Simulation summary

Calculations on the reaction SnH2* → Sn* + H2(g) (elimination from an adsorbed fragment; the group's H leaves with one of its own H atoms) bridging neighbouring atoms of two dimers in one row (Si and Si) on otherwise H-covered Si(001)-2×1 (2.36 nm² cell) with HSE06-D3(BJ)//r2SCAN+rVV10 with a ωB97M-V cluster correction (remark: not checked against measurements; includes a rearrangement after desorption) yield a desorption energy of the gaseous product of -0.23 eV.
With ωB97M-V//r2SCAN+rVV10, we obtain for the etch step (*O)Si(CH3)3 + FNO(g) → (*O)SiF(CH3)2 + CH3(NO)(g) (FNO replacing CH3) on α-cristobalite SiO2(101) surface with 2.4 trimethylsiloxy groups/nm² and 2.4 OH/nm² (1.63 nm² surface cell) (remark: not checked against measurements; a better way to the gas may need less; a structure isn't fully relaxed) a desorption energy of the gaseous product of 0.38 eV.
Calculations on the etch step (*Ge)2(*SiH)GeH + Br(g) → (*Ge)2(*SiH)Ge• + HBr(g) (Br• taking H) on (100)-oriented Si0.5Ge0.5 with a 2×1 surface whose dimer atoms each carry one H (1.22 nm² surface cell) with HSE06-D3(BJ)//r2SCAN+rVV10 with a CCSD(T) cluster correction (remark: not checked against measurements; one random arrangement of the alloy) yield a desorption energy of the gaseous product of 0.19 eV.